monoclinic Ca2Ir2Zn3In (space group Cm)
functional: r²SCAN
interband ε2 (3 eV): 8.9
interband ε2 (5 eV): 4.3

tetragonal CaNi2RhB (space group P4/mmm)
functional: r²SCAN
interband ε2 (3 eV): 11
interband ε2 (5 eV): 4.2

orthorhombic La2PtAu (space group Amm2)
functional: r²SCAN
interband ε2 (3 eV): 11
interband ε2 (5 eV): 6.7

hexagonal BaAg4Al (space group P-6m2)
functional: r²SCAN
interband ε2 (0.5 eV): 31
interband ε2 (0.75 eV): 33
interband ε2 (1 eV): 31
interband ε2 (1.25 eV): 30
interband ε2 (1.5 eV): 21
interband ε2 (2 eV): 8.3

Zr3Ti (space group Imm2)
functional: r²SCAN
interband ε2 (0.5 eV): 49
interband ε2 (0.75 eV): 58
interband ε2 (1 eV): 45
interband ε2 (1.25 eV): 45
interband ε2 (1.5 eV): 36
interband ε2 (2 eV): 30

orthorhombic CaIr2Ga3 (space group Cmcm)
functional: r²SCAN
interband ε2 (0.5 eV): 71
interband ε2 (0.75 eV): 63
interband ε2 (1 eV): 39
interband ε2 (1.25 eV): 25
interband ε2 (1.5 eV): 18
interband ε2 (2 eV): 12

In5Ga2Bi2 (space group Cmce)
functional: r²SCAN+rVV10
interband ε2 (0.5 eV): 193
interband ε2 (0.75 eV): 146
interband ε2 (1 eV): 89
interband ε2 (1.25 eV): 60
interband ε2 (1.5 eV): 45
interband ε2 (2 eV): 26

orthorhombic Sc12Ni5In (space group Immm)
functional: r²SCAN
interband ε2 (0.5 eV): 52
interband ε2 (0.75 eV): 40
interband ε2 (1 eV): 42
interband ε2 (1.25 eV): 32
interband ε2 (1.5 eV): 26
interband ε2 (2 eV): 17

hexagonal TiNbSi (space group P-62m)
functional: r²SCAN
interband ε2 (3 eV): 15
interband ε2 (5 eV): 10

hexagonal Cr5N6 (space group P63/mcm)
functional: r²SCAN
interband ε2 (0.5 eV): 4.2
interband ε2 (0.75 eV): 13
interband ε2 (1 eV): 12
interband ε2 (1.25 eV): 18
interband ε2 (1.5 eV): 21
interband ε2 (2 eV): 20

BaAu (space group Pnma)
functional: r²SCAN
interband ε2 (3 eV): 5.5
interband ε2 (5 eV): 5.3

orthorhombic La3Ga3Ge2 (space group Cmcm)
functional: r²SCAN
interband ε2 (0.5 eV): 50
interband ε2 (0.75 eV): 41
interband ε2 (1 eV): 27
interband ε2 (1.25 eV): 21
interband ε2 (1.5 eV): 17
interband ε2 (2 eV): 17

tetragonal Ca5MgZn2 (space group I4/mcm)
functional: r²SCAN
interband ε2 (3 eV): 1.5
interband ε2 (5 eV): 3.3

orthorhombic Ir5Ga (space group Cmmm)
functional: r²SCAN
interband ε2 (0.5 eV): 94
interband ε2 (0.75 eV): 74
interband ε2 (1 eV): 70
interband ε2 (1.25 eV): 62
interband ε2 (1.5 eV): 52
interband ε2 (2 eV): 40

hexagonal CaLaPd8B2 (space group P6/mmm)
functional: r²SCAN
interband ε2 (3 eV): 11
interband ε2 (5 eV): 6.2

monoclinic La6As3Te2Se (space group C2/m)
functional: r²SCAN+rVV10
interband ε2 (0.5 eV): 11
interband ε2 (0.75 eV): 5.5
interband ε2 (1 eV): 2.1
interband ε2 (1.25 eV): 1.0
interband ε2 (1.5 eV): 0.67
interband ε2 (2 eV): 1.5

tetragonal BaScMg2 (space group P4/mmm)
functional: r²SCAN
interband ε2 (3 eV): 5.9
interband ε2 (5 eV): 4.9

tetragonal Ba2Pt3AgGa4 (space group P-4m2)
functional: r²SCAN
interband ε2 (3 eV): 7.5
interband ε2 (5 eV): 5.5

monoclinic La4SnAs2Se (space group P2/m)
functional: r²SCAN+rVV10
interband ε2 (0.5 eV): 23
interband ε2 (0.75 eV): 20
interband ε2 (1 eV): 13
interband ε2 (1.25 eV): 10
interband ε2 (1.5 eV): 9.0
interband ε2 (2 eV): 7.4

rhombohedral Ta2Cr3Ga (space group R-3m)
functional: r²SCAN
interband ε2 (0.5 eV): 73
interband ε2 (0.75 eV): 55
interband ε2 (1 eV): 46
interband ε2 (1.25 eV): 41
interband ε2 (1.5 eV): 35
interband ε2 (2 eV): 30

orthorhombic HfTi4N6 (space group Cmcm)
functional: r²SCAN
interband ε2 (0.5 eV): 22
interband ε2 (0.75 eV): 18
interband ε2 (1 eV): 16
interband ε2 (1.25 eV): 14
interband ε2 (1.5 eV): 5.8
interband ε2 (2 eV): 2.3

tetragonal Mn2CoAl (space group P4mm)
functional: r²SCAN
interband ε2 (0.5 eV): 27
interband ε2 (0.75 eV): 20
interband ε2 (1 eV): 21
interband ε2 (1.25 eV): 18
interband ε2 (1.5 eV): 20
interband ε2 (2 eV): 18

orthorhombic ordered CaRhAs0.5P0.5 (space group Pmc21)
functional: r²SCAN
interband ε2 (0.5 eV): 23
interband ε2 (0.75 eV): 18
interband ε2 (1 eV): 9.5
interband ε2 (1.25 eV): 12
interband ε2 (1.5 eV): 15
interband ε2 (2 eV): 14

Mg3Rh2Ga (space group Fd-3m)
functional: r²SCAN
interband ε2 (0.5 eV): 82
interband ε2 (0.75 eV): 57
interband ε2 (1 eV): 33
interband ε2 (1.25 eV): 35
interband ε2 (1.5 eV): 28
interband ε2 (2 eV): 19

tetragonal CaAu2GaSn (space group P4/nmm)
functional: r²SCAN
interband ε2 (3 eV): 11
interband ε2 (5 eV): 6.5

BaLaPd2Zn2 (space group P-3m1)
functional: r²SCAN
interband ε2 (0.5 eV): 46
interband ε2 (0.75 eV): 33
interband ε2 (1 eV): 35
interband ε2 (1.25 eV): 25
interband ε2 (1.5 eV): 21
interband ε2 (2 eV): 10

V4AlSnC2 (space group P-6m2)
functional: r²SCAN
interband ε2 (0.5 eV): 44
interband ε2 (0.75 eV): 55
interband ε2 (1 eV): 33
interband ε2 (1.25 eV): 19
interband ε2 (1.5 eV): 16
interband ε2 (2 eV): 21

rhombohedral SrZn3Sn3 (space group R-3m)
functional: r²SCAN
interband ε2 (0.5 eV): 111
interband ε2 (0.75 eV): 56
interband ε2 (1 eV): 32
interband ε2 (1.25 eV): 21
interband ε2 (1.5 eV): 21
interband ε2 (2 eV): 21

cubic Mn2RhSi (space group F-43m)
functional: r²SCAN
interband ε2 (0.5 eV): 38
interband ε2 (0.75 eV): 30
interband ε2 (1 eV): 31
interband ε2 (1.25 eV): 22
interband ε2 (1.5 eV): 19
interband ε2 (2 eV): 20

tetragonal Hf5MoZn4 (space group P4/mmm)
functional: r²SCAN
interband ε2 (0.5 eV): 64
interband ε2 (0.75 eV): 40
interband ε2 (1 eV): 32
interband ε2 (1.25 eV): 23
interband ε2 (1.5 eV): 22
interband ε2 (2 eV): 23

monoclinic BaCu3Sb2 (space group C2/m)
functional: r²SCAN
interband ε2 (0.5 eV): 23
interband ε2 (0.75 eV): 23
interband ε2 (1 eV): 17
interband ε2 (1.25 eV): 12
interband ε2 (1.5 eV): 14
interband ε2 (2 eV): 14

tetragonal ordered In0.5Ga0.5S (space group I4/mcm)
functional: r²SCAN
interband ε2 (3 eV): 3.8
interband ε2 (5 eV): 12